According to r2SCAN+rVV10, rock-salt MgO(100) covered by antifluorite Ir2P(100) (remark: this method failed a lab check: work of separation) has an ideal work of separation (W_sep) of 1.17 J m-2.
At the r2SCAN+rVV10 level, orthorhombic Ag2O3(010) covered by orthorhombic GeSe(001) shows an ideal work of separation (W_sep) of 3.34 J m-2, a d_min (film–substrate) of 1.78 angstrom and a dipole potential step across the interface of -1.46 eV.
At the r2SCAN+rVV10 level, monoclinic TiS3(001) covered by monoclinic Ta2Se3(10-1) (remark: this method failed a lab check: work of separation) shows an ideal work of separation (W_sep) of 0.35 J m-2.
At the r2SCAN+rVV10 level, monoclinic As2Se3(010) covered by rhombohedral GeTe(11-20) shows an ideal work of separation (W_sep) of 0.37 J m-2, a d_min (film–substrate) of 3.26 angstrom and a dipole potential step across the interface of 0.22 eV.
According to r2SCAN+rVV10, CuAu(101) on N-ended Ta2N(11−21) (ε-Fe2N structure) has a separation work of 2.03 J m-2, a work of adhesion W_ad (at most 2γ_metal) of 2.03 J m-2, a Young–Dupré contact angle of 64 ° and an interface distance d_int of 1.65 angstrom.
At the r2SCAN+rVV10 level, I-4 Zr3Te(110) on P-4m2 Si3Ge(112) [diamond structure (110)] (remark: this method failed a lab check: work of separation) shows an ideal work of separation (W_sep) of 4.01 J m-2.
At the r2SCAN+rVV10 level, Pnma Pd3B(001) on Fd-3m La2Hf2O7(110) (remark: this method failed a lab check: work of separation) shows an ideal work of separation (W_sep) of 1.11 J m-2.
According to r2SCAN+rVV10, cubic MnS(100) covered by CsCl-type NdHg(100) (remark: this method failed a lab check: work of separation) has an ideal work of separation (W_sep) of 1.82 J m-2.
According to r2SCAN+rVV10, P63/mmc InGaO3(11-20) on Fm-3m PbS(100) has an ideal work of separation (W_sep) of 1.37 J m-2, a d_min (film–substrate) of 2.43 angstrom and a dipole potential step across the interface of 0.37 eV.
At the r2SCAN+rVV10 level, NbSi2(0001) with a Cu(111) overlayer shows a separation work of 3.51 J m-2, a work of adhesion W_ad (at most 2γ_metal) of 3.51 J m-2, a Young–Dupré contact angle of 26 ° and an interface distance d_int of 2.08 angstrom.
According to r2SCAN+rVV10, cubic HfB12(111) covered by hexagonal Ti2AlC(0001) has an ideal work of separation (W_sep) of 8.44 J m-2, a d_min (film–substrate) of 2.37 angstrom and a work function of Ti2AlC minus that of HfB12 of -1.28 eV.
According to r2SCAN+rVV10, rhombohedral RbSmO2(0001) covered by trigonal Te(10-10) has an ideal work of separation (W_sep) of 0.35 J m-2, a d_min (film–substrate) of 3.67 angstrom and a dipole potential step across the interface of 2.70 eV.
According to r2SCAN+rVV10, rhombohedral BaTiO3(11-20) covered by tetragonal GeO2(110) has an ideal work of separation (W_sep) of 0.72 J m-2, a d_min (film–substrate) of 1.77 angstrom and a dipole potential step across the interface of 1.88 eV.
According to r2SCAN+rVV10, orthorhombic GeS(100) covered by orthorhombic KCuO2(010) has an ideal work of separation (W_sep) of 0.28 J m-2, a d_min (film–substrate) of 3.18 angstrom and a dipole potential step across the interface of -1.02 eV.
According to r2SCAN+rVV10, monoclinic AlNbO4(20-1) covered by M'-GdTaO4(001) has an ideal work of separation (W_sep) of 1.01 J m-2, a d_min (film–substrate) of 2.01 angstrom and a dipole potential step across the interface of 0.14 eV.
According to r2SCAN+rVV10, W-terminated WC(0001) with a NiAl(110) overlayer has a separation work of 4.27 J m-2, a work of adhesion W_ad (at most 2γ_metal) of 4.00 J m-2, a Young–Dupré contact angle of 0 ° and an interface distance d_int of 2.23 angstrom.